DFT results

r²SCAN gives a dilute Ni impurity in Ti₂GeSi₃ (C222₁) a solution energy of Ni of 0.66 eV, a Ni dissolution enthalpy under solute-saturated conditions of 1.73 eV and a Ni solute misfit volume ΔV of -3.9 Å^3.